First-principles data

trigonal K3Ta2BiO9 (P-3m1)
functional: r2SCAN meta-GGA
a-axis length: 5.725 Å
c lattice constant: 7.018 Å

monoclinic VH4O2I2 (C2/m)
functional: DFT (PBEsol)
remark: doubtful: a reported test of magnetic order or of stability may not show what is said of it
a-axis length: 9.666 Å
lattice angle β of the conventional cell: 114.2 deg

orthorhombic MgNb2S4 (Pnnm)
functional: r2SCAN meta-GGA
a-axis length: 5.803 Å
unit-cell edge length b: 12.90 Å
c lattice constant: 3.386 Å
D_calc: 4.435 g/cm³
avg. NN distance r_NN: 2.488 Å
minimum interatomic distance: 2.482 Å

trigonal Ga5AlN3As3 (P3m1), Sn_Ga center (site 5 of 5), sublattice concentration 1/15
functional: r2SCAN meta-GGA
a-axis length: 3.612 Å
c lattice constant: 17.94 Å
average nearest-neighbor distance at the doped site: 2.133 Å
relative variation of the volume per atom: 2.554 %